DFT results

Within HSE06 on r2SCAN geometries, a Zn atom (neighbours O at 1.86, 1.91, 2.02 and 2.24 Å; nearest metal Zn at 2.73 Å; 2.26 Å from the defect) at an O vacancy (charge +1; the missing O was bonded to 2 In and 2 Zn; nearest metals In at 1.8 Å, In at 2.1 Å, Zn at 2.2 Å, Zn at 2.3 Å and Ga at 3.4 Å) in InGaZnO4 in a low-density amorphous state at 5.24 g/cm³ (remark: a learned potential made the glass; this form is never the stable one in HSE06) is found to have a net s spin on the atom (in its PAW sphere) of -0.001 electrons, a net p spin on the atom (in its PAW sphere) of 0.002 electrons and a net d spin on the atom (in its PAW sphere) of 0.009 electrons.